DFT results

1. 1T-PtS2: rVV10 computed smallest valence-to-conduction band gap at the same k-point 0.690 eV